1. IrTaO5 [P2/m]: r²SCAN+rVV10 (remark: the magnetic order is undecided) total magnetic moment per atom 0.05 Bohr magnetons per atom
2. Ca3La3(BO3)5 [P63mc]: r²SCAN0 total magnetic moment per atom 0.00 Bohr magnetons per atom
3. Ti2Hf2MgK3Te10 [P-1, triclinic]: r2SCAN (remark: the magnetic order is undecided) total magnetic moment per atom 0.06 Bohr magnetons per atom
4. NiMg3Sb [P2, monoclinic]: r²SCAN+rVV10 (remark: the magnetic order is undecided) total magnetic moment per atom 0.04 Bohr magnetons per atom
5. BrF [P212121]: r²SCAN+rVV10 total magnetic moment per atom 0.00 Bohr magnetons per atom
6. InMnBO5 [C2/c, monoclinic]: r²SCAN+U total magnetic moment per atom 0.00 Bohr magnetons per atom
7. MnZnO2 [P3m1, trigonal]: HSE06 total magnetic moment per atom 0.00 Bohr magnetons per atom
8. HfF4 [I4/mmm]: r²SCAN+rVV10 total magnetic moment per atom 0.00 Bohr magnetons per atom
9. SnFr4Te4 [P-421c, tetragonal]: r²SCAN+rVV10 total magnetic moment per atom 0.00 Bohr magnetons per atom
10. AgTmKO2 [R-3m, rhombohedral]: r2SCAN (remark: 4f moments left out) total magnetic moment per atom 0.00 Bohr magnetons per atom
11. Ag2TeO2 [P-3m1, trigonal]: r²SCAN+rVV10 total magnetic moment per atom 0.00 Bohr magnetons per atom
12. VTiAgO5 [P-1, triclinic]: r2SCAN total magnetic moment per atom 0.00 Bohr magnetons per atom